AlCu (space group C2/m), (001)-oriented surface, 4.3 Å film by DFT-LDA -> work function 4.82 eV